{"compound": "Al₂In₃P₄As", "space_group": "Cm, monoclinic", "system": "neutral point defect v_P (site 2 of 4), 30-atom cell", "method": "r²SCAN", "mean outward shift of the defect site's first shell of neighbours [Å]": -0.255, "largest shift of a host atom [Å]": 0.533}
{"compound": "PdS₂", "space_group": "Pbca, orthorhombic", "system": "neutral point defect Pd_S, 24-atom cell", "method": "LDA", "mean outward shift of the defect site's first shell of neighbours [Å]": -0.081, "largest shift of a host atom [Å]": 0.456}
{"compound": "AlInScN₃", "space_group": "P3m1, trigonal", "system": "neutral point defect v_In, 24-atom cell", "method": "PBE", "mean outward shift of the defect site's first shell of neighbours [Å]": 0.097, "largest shift of a host atom [Å]": 0.121}
{"compound": "Ga₆P₂AsSb₃", "space_group": "Pm, monoclinic", "system": "neutral point defect As_P (site 1 of 2), 24-atom cell", "method": "PBEsol", "mean outward shift of the defect site's first shell of neighbours [Å]": 0.062, "largest shift of a host atom [Å]": 0.083}